Computed values

[r²SCAN] monoclinic aluminum orthoniobate (C2/m): shortest distance between aluminum and a neighbouring atom = 1.838 Å